HSE06 ΔSCF on r2SCAN geometries gives a metal with a share of the trapped electrons at an O vacancy (charge 0) in In-Ga-Zn oxide (amorphous, 3:1:2 metal atomic ratio) (remark: not checked against measurements; a learned potential made the glass; some sites may ionize in a larger cell; some sites include a lasting rearrangement of the glass) an In 3d BE shift vs. the defect-free film's In mean (average of the 11 sites with 5 O as bonded neighbors) of -0.37 eV.
r2SCAN ΔSCF gives a random atom in amorphous In-Ga-Zn oxide (In:Ga:Zn = 3:1:1) (defect-free) (remark: not checked against measurements; a learned potential made the glass) an average In 3d binding energy shift of 16 sites with respect to the In average in the defect-free film of 0.02 eV, an In 3d core-level binding energy shift relative to the In average in the defect-free film (minimum over 16 sites) of -0.37 eV, a highest In 3d core-level shift among 16 sites, relative to the mean In 3d binding energy of the defect-free film of 0.43 eV, a 1σ spread of the In 3d core-level binding-energy shift over 16 sites of 0.25 eV, an In 3d BE shift vs. the defect-free film's In mean (average of the 9 sites with 5 O as bonded neighbors) of 0.14 eV and an In 3d BE shift vs. the defect-free film's In mean (average of the 7 sites with 6 O as bonded neighbors) of -0.12 eV.